Relaxed structures from a DFT study of a vacancy of In next to interstitial H in InGaZnO4 (P2/m)

They can include metastable forms and reference structures, such as a clean host or a free molecule. Learned potentials proposed many of the starting structures, and made any amorphous part.

A periodic cell (Ga24HIn23O96Zn24, charge -1, net moment 1 μB), relaxed in HSE06:
168
Lattice="-6.6269 -7.6318 8.5523 -6.6422 7.5823 -8.6074 -3.3892 -9.5682 -8.6349" pbc="T T T"
O -9.984 -1.945 -14.929
Ga -8.356 -2.911 -14.758
O -6.701 -5.754 -12.802
O -8.351 -2.905 -12.804
O -10.007 -0.067 -12.8
O -9.996 -5.688 -12.737
O -11.693 -2.898 -12.717
O -8.295 2.82 -12.667
In -11.696 -4.83 -11.729
In -8.357 -4.808 -11.679
In -10.011 -1.971 -11.713
In -6.696 -1.957 -11.676
In -8.334 0.898 -11.67
O -11.669 -6.745 -10.709
O -6.71 -3.87 -10.668
O -8.368 -1.02 -10.68
O -8.391 -6.733 -10.598
O -10.026 -3.858 -10.58
Ga -8.398 -6.75 -8.664
Zn -11.674 -6.737 -8.738
Zn -5.039 -6.721 -8.695
Zn -13.312 -3.895 -8.674
Zn -6.694 -3.886 -8.681
Zn -8.342 -0.973 -8.704
Ga -14.998 -6.765 -8.636
Ga -10.016 -3.88 -8.642
Ga -11.656 -1.025 -8.611
Ga -5.032 -0.992 -8.58
Ga -6.661 1.864 -8.592
Zn -10.082 -9.633 -8.491
O -13.376 -7.707 -8.378
O -9.989 -7.704 -8.376
O -6.772 -7.695 -8.426
O -8.425 -4.871 -8.443
O -10.042 -1.999 -8.415
O -6.72 3.753 -8.403
O -11.6 -4.81 -8.299
O -4.981 -4.792 -8.283
O -6.641 -1.924 -8.298
O -8.268 0.957 -8.307
O -6.87 -9.653 -6.572
O -13.365 -9.632 -6.481
O -15.038 -6.769 -6.469
O -8.414 -6.768 -6.482
O -10.02 -3.876 -6.45
O -11.665 -1.045 -6.461
O -6.651 1.857 -6.464
O -9.92 -9.593 -6.4
O -3.421 -3.863 -6.412
O -13.234 -3.847 -6.357
O -6.63 -3.836 -6.391
O -5.06 -1.005 -6.44
O -8.26 -0.915 -6.357
O -9.94 1.925 -6.417
O -8.362 4.704 -6.442
O -11.574 -6.697 -6.337
O -4.99 -6.695 -6.341
O -4.926 4.778 -6.296
Ga -11.611 -4.811 -6.15
Ga -6.677 -1.933 -6.239
Zn -11.704 -10.574 -6.062
Zn -5.074 -10.509 -6.105
Zn -13.315 -7.686 -6.119
Ga -9.989 -7.675 -6.117
Zn -6.708 -7.686 -6.091
Ga -3.367 -7.647 -6.136
Zn -8.332 -4.826 -6.061
Ga -5.025 -4.806 -6.121
Zn -9.941 -1.937 -6.126
Ga -8.294 0.974 -6.143
Zn -6.644 3.802 -6.087
Zn -3.372 -1.927 -5.989
Zn -5.001 0.901 -5.964
Ga -8.36 -10.537 -5.936
O -6.685 -2.225 -4.33
O -8.31 1.203 -4.294
O -6.745 -13.344 -4.232
O -9.995 -7.734 -4.203
O -11.615 -4.808 -4.206
O -5.028 -4.834 -4.196
O -13.229 -1.963 -4.213
O -9.969 -13.361 -4.125
O -11.617 -10.517 -4.095
O -8.356 -10.528 -4.101
O -13.286 -7.669 -4.12
O -6.666 -7.7 -4.1
O -8.315 -4.866 -4.095
O -9.889 -1.933 -4.093
O -11.597 0.91 -4.103
O -3.325 -1.898 -4.01
O -4.975 0.918 -3.948
H -9.081 -1.49 -3.78
O -6.851 -1.101 -3.421
In -6.679 1.944 -3.235
In -11.657 -12.443 -3.119
In -11.653 -6.729 -3.107
In -8.329 -6.743 -3.081
In -5.015 -6.711 -3.086
In -13.273 -3.862 -3.094
In -3.344 -3.859 -3.087
In -9.917 1.804 -3.075
In -3.297 1.921 -3.072
In -8.345 -12.465 -3.024
In -10.017 -9.583 -2.991
In -6.666 -9.563 -3.003
In -9.94 -3.89 -3.033
In -6.714 -3.89 -2.981
In -11.572 -0.968 -3.011
In -4.865 -0.981 -2.786
O -11.67 -14.348 -2.127
O -6.692 -11.492 -2.052
O -10.017 -5.843 -2.084
O -3.363 -5.767 -2.067
O -5.005 -3.008 -2.075
O -11.621 -2.917 -2.09
O -8.344 -14.343 -1.964
O -11.677 -8.633 -1.969
O -8.353 -8.631 -2.04
O -13.29 -5.765 -1.99
O -3.167 0.058 -1.959
O -10.006 -11.499 -1.948
O -4.999 -8.609 -1.947
O -6.659 -5.827 -1.934
O -8.353 -3.203 -1.86
O -1.661 -2.86 -1.946
O -10.121 0.058 -1.893
O -5.011 -0.868 -0.317
Zn -8.332 -8.618 -0.052
Zn -9.984 -5.772 -0.108
Zn -3.348 -5.711 -0.075
Zn -11.621 -2.899 -0.097
Zn -5.006 -2.871 -0.084
Ga -10.016 -11.493 -0.002
Ga -6.667 -5.767 0.006
Ga -8.335 -2.941 -0.028
Ga -1.69 -2.86 -0.012
Ga -9.98 -0.036 -0.047
Ga -3.352 -0.002 -0.027
O -11.69 -6.755 0.143
O -8.361 -1.035 0.144
O -8.398 -12.459 0.188
O -10.056 -9.608 0.161
O -5.055 -6.737 0.193
O -6.686 -3.888 0.241
O -1.743 -0.98 0.236
O -9.96 -15.265 0.27
O -6.613 -9.531 0.297
O -8.281 -6.678 0.326
O -3.291 -3.762 0.289
O -11.582 -0.97 0.329
O -9.952 -3.856 0.355
O -6.685 -5.773 2.148
O -8.345 -2.915 2.146
O -4.924 -2.753 2.185
O -8.253 -8.593 2.269
O -9.922 -5.744 2.306
Ga -8.288 -6.693 2.446
Ga -9.952 -3.847 2.434
Zn -8.324 -12.415 2.509
Ga -6.621 -9.546 2.459
Zn -4.974 -6.682 2.537
Zn -6.632 -3.83 2.519
Ga -3.318 -3.791 2.468
O -8.264 -6.68 4.373
In -8.242 -8.595 5.459
In -6.605 -5.729 5.509
O -6.655 -7.641 6.523
Zn -6.638 -7.631 8.496

A periodic cell (Ga24HIn23O96Zn24, net moment 2 μB), relaxed in HSE06:
168
Lattice="-6.6269 -7.6318 8.5523 -6.6422 7.5823 -8.6074 -3.3892 -9.5682 -8.6349" pbc="T T T"
O -9.975 -1.932 -14.932
Ga -8.364 -2.919 -14.748
O -13.359 -5.807 -12.826
O -6.71 -5.789 -12.799
O -8.36 -2.916 -12.803
O -10.015 -0.056 -12.793
O -10.008 -5.782 -12.68
O -11.661 -2.924 -12.699
O -8.312 2.825 -12.655
In -11.691 -4.849 -11.704
In -8.364 -4.826 -11.69
In -10.013 -1.966 -11.695
In -6.693 -1.956 -11.681
In -8.34 0.904 -11.669
O -11.714 -6.737 -10.66
O -6.708 -3.874 -10.691
O -8.363 -1.019 -10.69
O -8.358 -6.719 -10.58
O -10.018 -3.868 -10.577
Ga -13.39 -9.606 -8.663
Zn -11.705 -6.713 -8.695
Ga -8.366 -6.729 -8.654
Zn -5.037 -6.713 -8.694
Zn -6.683 -3.858 -8.686
Zn -8.313 -0.999 -8.696
Zn -9.977 1.833 -8.669
Zn -10.031 -9.593 -8.62
Ga -10.018 -3.875 -8.641
Ga -5.029 -1.01 -8.597
Ga -6.676 1.848 -8.596
O -13.398 -7.705 -8.373
O -6.764 -7.71 -8.429
O -8.412 -4.854 -8.442
O -10.043 -1.99 -8.426
O -6.716 3.735 -8.399
O -9.985 -7.642 -8.317
O -11.622 -4.778 -8.315
O -4.977 -4.783 -8.319
O -6.625 -1.927 -8.326
O -8.269 0.926 -8.316
O -13.382 -9.621 -6.488
O -9.96 -9.551 -6.473
O -6.753 -9.597 -6.469
O -15.044 -6.752 -6.471
O -8.393 -6.745 -6.483
O -10.027 -3.878 -6.469
O -11.673 -1.051 -6.464
O -5.028 -1.012 -6.482
O -6.675 1.843 -6.476
O -11.594 -6.675 -6.371
O -3.415 -3.862 -6.436
O -6.618 -3.827 -6.384
O -9.913 1.875 -6.374
O -8.343 4.687 -6.423
O -4.977 -6.663 -6.345
O -13.248 -3.836 -6.344
O -8.228 -0.955 -6.334
O -4.938 4.76 -6.27
Ga -9.989 -7.643 -6.151
Zn -9.941 -1.936 -6.151
Zn -11.694 -10.555 -6.115
Ga -8.327 -10.533 -6.147
Zn -5.04 -10.522 -6.078
Zn -13.332 -7.673 -6.119
Zn -6.685 -7.658 -6.078
Ga -3.365 -7.632 -6.127
Ga -11.627 -4.786 -6.15
Zn -8.327 -4.803 -6.076
Ga -5.011 -4.784 -6.111
Ga -6.622 -1.939 -6.088
Ga -8.274 0.926 -6.088
Zn -4.996 0.91 -6.058
Zn -3.349 -1.936 -6.02
Zn -6.644 3.763 -6.029
O -8.374 -10.525 -4.237
O -9.995 -7.703 -4.24
O -11.616 -4.803 -4.21
O -5.018 -4.795 -4.178
O -13.259 -1.953 -4.195
O -6.487 -2.016 -4.228
O -8.284 1.089 -4.226
O -9.998 -13.385 -4.14
O -11.633 -10.527 -4.146
O -13.287 -7.667 -4.133
O -6.656 -7.651 -4.095
O -8.314 -4.809 -4.103
O -9.928 -1.928 -4.11
O -11.612 0.903 -4.091
O -5.001 0.915 -4.06
O -3.319 -1.918 -4.038
H -9.129 -1.466 -3.813
In -11.672 -12.455 -3.13
In -8.349 -12.454 -3.105
In -10.002 -9.584 -3.076
In -6.681 -9.564 -3.094
In -11.648 -6.725 -3.112
In -8.317 -6.706 -3.09
In -5.021 -6.682 -3.068
In -13.284 -3.864 -3.102
In -6.707 -3.776 -3.066
In -5.04 -1.007 -3.056
In -9.919 1.783 -3.062
In -6.688 1.848 -3.055
In -9.939 -3.866 -3.023
In -3.356 -3.835 -3.047
In -11.611 -0.974 -3.006
In -1.675 -0.972 -3.042
In -3.335 1.873 -3.043
O -11.692 -14.366 -2.129
O -6.72 -11.477 -2.103
O -8.351 -8.63 -2.1
O -10.007 -5.823 -2.093
O -3.369 -5.751 -2.053
O -11.631 -2.92 -2.087
O -8.359 -14.332 -1.988
O -10.005 -11.495 -2.006
O -11.653 -8.635 -2.004
O -5.018 -8.605 -1.964
O -13.288 -5.772 -1.996
O -6.662 -5.754 -1.953
O -5.013 -2.906 -2.01
O -8.337 -3.117 -1.874
O -1.67 -2.873 -1.926
O -10.152 0.041 -1.871
O -3.319 -0.024 -1.935
O -6.422 0.102 -1.862
Ga -8.371 -14.333 -0.055
Zn -6.689 -11.458 -0.114
Zn -8.327 -8.62 -0.108
Zn -9.977 -5.773 -0.114
Zn -11.632 -2.916 -0.095
Ga -10.014 -11.491 -0.05
Ga -5.025 -8.612 -0.024
Ga -6.674 -5.773 -0.023
Ga -8.335 -2.936 -0.033
Zn -4.99 -2.919 -0.048
Ga -1.683 -2.881 0.01
Ga -3.33 -0.019 -0.015
O -10.037 -9.614 0.125
O -11.687 -6.756 0.144
O -8.399 -12.452 0.16
O -5.063 -6.736 0.189
O -8.353 -1.021 0.229
O -1.732 -0.999 0.233
O -9.961 -15.262 0.264
O -6.622 -9.53 0.284
O -8.276 -6.686 0.299
O -6.694 -3.894 0.271
O -9.948 -3.848 0.348
O -3.273 -3.806 0.321
O -11.59 -0.993 0.345
O -4.934 -0.961 0.323
O -8.346 -2.918 2.15
O -6.693 -5.794 2.162
O -4.908 -2.84 2.247
O -8.251 -8.589 2.26
O -9.91 -5.742 2.276
Ga -9.953 -3.849 2.446
Zn -8.332 -12.404 2.518
Ga -6.629 -9.541 2.47
Ga -8.29 -6.707 2.462
Zn -4.979 -6.697 2.544
Zn -6.636 -3.849 2.514
Ga -3.289 -3.833 2.488
O -8.307 -6.701 4.399
In -6.625 -5.739 5.52
O -6.692 -7.642 6.54
Zn -6.636 -7.633 8.517

A periodic cell (Ga24HIn23O96Zn24, charge -2), relaxed in HSE06:
168
Lattice="-6.6269 -7.6318 8.5523 -6.6422 7.5823 -8.6074 -3.3892 -9.5682 -8.6349" pbc="T T T"
O -9.973 -1.937 -14.914
Ga -8.359 -2.923 -14.733
O -13.35 -5.816 -12.82
O -6.711 -5.788 -12.794
O -8.367 -2.93 -12.784
O -10.014 -0.063 -12.783
O -10.001 -5.791 -12.666
O -11.649 -2.941 -12.685
O -8.315 2.829 -12.655
In -11.683 -4.872 -11.692
In -8.366 -4.847 -11.671
In -10.011 -1.977 -11.683
In -6.692 -1.965 -11.67
In -8.341 0.905 -11.66
O -11.715 -6.749 -10.663
O -6.718 -3.884 -10.671
O -8.367 -1.024 -10.676
O -8.35 -6.72 -10.556
O -10.02 -3.875 -10.558
Ga -13.377 -9.616 -8.662
Zn -11.679 -6.741 -8.701
Zn -5.04 -6.728 -8.691
Zn -6.685 -3.876 -8.676
Zn -8.317 -0.998 -8.686
Ga -8.382 -6.749 -8.634
Ga -10.022 -3.886 -8.626
Ga -5.02 -1.005 -8.601
Ga -6.673 1.858 -8.595
O -13.393 -7.716 -8.369
O -6.763 -7.717 -8.409
O -8.421 -4.863 -8.421
O -10.052 -1.996 -8.422
O -6.718 3.746 -8.421
O -9.982 -7.647 -8.262
O -11.622 -4.796 -8.302
O -4.963 -4.794 -8.322
O -6.621 -1.931 -8.328
O -8.274 0.935 -8.333
O -15.042 -6.756 -6.456
O -10.035 -3.875 -6.459
O -11.676 -1.043 -6.467
O -5.026 -1.004 -6.51
O -6.678 1.848 -6.502
O -13.392 -9.624 -6.449
O -6.735 -9.599 -6.429
O -8.38 -6.747 -6.448
O -3.414 -3.86 -6.436
O -6.616 -3.844 -6.416
O -8.235 -0.951 -6.368
O -9.93 1.888 -6.408
O -8.342 4.676 -6.422
O -9.957 -9.555 -6.337
O -11.6 -6.676 -6.319
O -4.967 -6.67 -6.342
O -13.247 -3.835 -6.339
O -4.939 4.757 -6.271
Ga -8.34 -10.527 -6.174
Ga -9.987 -7.669 -6.17
Zn -9.944 -1.932 -6.151
Zn -11.679 -10.549 -6.119
Zn -5.041 -10.532 -6.068
Zn -13.326 -7.682 -6.105
Zn -6.682 -7.665 -6.07
Ga -3.359 -7.639 -6.119
Ga -11.629 -4.8 -6.139
Zn -8.329 -4.812 -6.074
Ga -5.008 -4.789 -6.118
Ga -6.621 -1.944 -6.126
Ga -8.288 0.939 -6.113
Zn -4.984 0.922 -6.061
Zn -3.352 -1.927 -6.023
Zn -6.643 3.757 -6.004
O -6.483 -2.041 -4.284
O -8.307 1.107 -4.27
O -8.347 -10.538 -4.219
O -9.992 -7.676 -4.219
O -11.62 -4.787 -4.196
O -5.016 -4.803 -4.191
O -13.264 -1.947 -4.201
O -10 -13.392 -4.118
O -11.647 -10.534 -4.114
O -13.296 -7.667 -4.106
O -6.648 -7.652 -4.082
O -8.316 -4.801 -4.104
O -9.929 -1.918 -4.114
O -3.318 -1.906 -4.051
O -11.617 0.907 -4.095
O -4.942 0.951 -4.105
H -9.131 -1.457 -3.812
In -11.674 -12.456 -3.125
In -8.344 -12.456 -3.117
In -9.996 -9.585 -3.116
In -6.682 -9.576 -3.103
In -11.643 -6.724 -3.109
In -8.32 -6.704 -3.094
In -5.022 -6.68 -3.064
In -13.289 -3.856 -3.096
In -6.709 -3.761 -3.075
In -3.367 -3.819 -3.058
In -5.079 -0.98 -3.083
In -9.91 1.778 -3.065
In -6.685 1.795 -3.072
In -9.94 -3.861 -3.016
In -11.618 -0.966 -3.01
In -1.691 -0.961 -3.046
In -3.344 1.87 -3.039
O -11.699 -14.373 -2.122
O -6.71 -11.488 -2.092
O -8.349 -8.634 -2.104
O -10.007 -5.812 -2.084
O -3.37 -5.744 -2.058
O -11.636 -2.908 -2.088
O -8.356 -14.333 -1.983
O -9.993 -11.494 -2.001
O -11.645 -8.637 -1.999
O -5.017 -8.611 -1.962
O -13.291 -5.764 -1.997
O -6.661 -5.746 -1.964
O -5.015 -2.907 -2.042
O -6.464 0.069 -1.982
O -8.341 -3.107 -1.887
O -1.673 -2.864 -1.933
O -10.171 0.044 -1.872
O -3.307 -0.021 -1.925
Ga -8.356 -14.346 -0.056
Ga -10.005 -11.495 -0.059
Zn -6.681 -11.471 -0.112
Zn -8.323 -8.618 -0.119
Zn -9.969 -5.757 -0.1
Zn -3.345 -5.727 -0.063
Zn -11.632 -2.905 -0.09
Zn -4.996 -2.877 -0.076
Zn -6.662 -0.039 -0.109
Ga -5.029 -8.609 -0.026
Ga -6.674 -5.747 -0.031
Ga -8.333 -2.909 -0.04
Ga -1.686 -2.874 0.01
Ga -3.345 -0.028 -0.005
O -10.029 -9.618 0.129
O -11.686 -6.75 0.121
O -8.393 -12.462 0.173
O -5.07 -6.734 0.17
O -6.698 -3.876 0.247
O -8.382 -1.028 0.231
O -1.729 -0.996 0.241
O -9.953 -15.267 0.269
O -6.62 -9.538 0.285
O -8.263 -6.686 0.277
O -9.946 -3.826 0.333
O -3.282 -3.783 0.305
O -11.592 -0.985 0.351
O -4.926 -0.952 0.371
O -6.69 -5.785 2.149
O -8.247 -8.58 2.249
O -9.887 -5.726 2.229
O -8.346 -2.922 2.174
O -4.908 -2.848 2.296
Ga -9.943 -3.841 2.449
Zn -8.333 -12.407 2.518
Ga -6.632 -9.538 2.467
Ga -8.285 -6.696 2.455
Zn -4.984 -6.686 2.542
Zn -6.635 -3.839 2.52
Ga -3.304 -3.823 2.49
O -8.297 -6.694 4.389
In -6.627 -5.734 5.522
O -6.699 -7.641 6.537
Zn -6.636 -7.635 8.515
